At the r2SCAN-D4//ωB97X-D3(BJ) level, gaseous Cr(CO)5(PH3) (name: pentacarbonyl(phosphine)chromium) (remark: not checked against measurements) shows an AEA (anion consists of loosely bound fragments) of 1.05 eV and an anion vertical detachment energy (anion consists of loosely bound fragments) of 2.52 eV.
At the PBE0-D3(BJ)//ωB97X-D3(BJ) level, gaseous Fe(acac) (name: (acetylacetonato)iron) (remark: a ground state's spin is unsure) shows an adiabatic electron affinity (AEA) of 0.49 eV.
According to ωB97M-V//ωB97X-D3(BJ), gaseous TaCl3(NiPr2) (name: trichloro(diisopropylamido)tantalum) (remark: not checked against measurements; a ground state's spin is unsure; spin-contaminated) has an adiabatic electron affinity (AEA) of 1.12 eV.
According to ωB97M-V//ωB97X-D3(BJ), gaseous Pt(CO)2(NCMe) (name: (acetonitrile)dicarbonylplatinum) (remark: not checked against measurements; the ion may have a lower form) has an AEA (anion consists of loosely bound fragments) of 0.87 eV.
According to ωB97M-V//ωB97X-D3(BJ), gaseous BMe2(SiMe3) (name: dimethyl(trimethylsilyl)borane) (remark: not checked against measurements; more diffuse functions might bind the anion more; the ion is at best metastable) has an adiabatic electron affinity (AEA) of -0.12 eV and a vertical photodetachment energy of the anion of 0.20 eV.
According to B2GP-PLYP-D3(BJ)//ωB97X-D3(BJ), gaseous Cr(C2H4)(CO)5 (name: pentacarbonyl(ethylene)chromium) (remark: not checked against measurements; spin-contaminated) has an AEA (anion consists of loosely bound fragments) of 0.50 eV and an anion vertical detachment energy (anion consists of loosely bound fragments) of 2.06 eV.